First-principles data

formula; symmetry; theory; volume [Å³/atom]
Ga2BAs3; P42/mnm, no. 136; DFT (r2SCAN); 20